formula; case; method; remark; a-axis soft-mode frequency [cm^-1]; ω_soft (E ∥ b) [cm^-1]; soft-mode frequency along the c axis [cm^-1]; fraction of the a-axis ionic permittivity due to the soft mode; Δε_soft/ε_ion along b; proportion of the ionic dielectric response along c arising from the soft phonon
SrTiO3–BaZrO3 perovskite superlattice with (111) orientation; alternating 3 and 1 cation layers, stress-free, space group P1, pseudocubic axes with a ≤ b ≤ c; DFT (PBEsol); "the same calculation in r2SCAN+rVV10 missed its lab check; functionals disagree on how polar it is; the cell is polar, so this may be a frozen ferroelectric's response; its symmetry isn't settled; omits the quantum motion that keeps real SrTiO3 non-polar"; 32; 28; 28; 0.23; 0.11; 0.37